Computed values

PtZn₃ (#194) | HSE12s | calculated band gap 0.00 eV
Ag₂TeCl₆ (#148) | LDA+SOC | calculated band gap 1.99 eV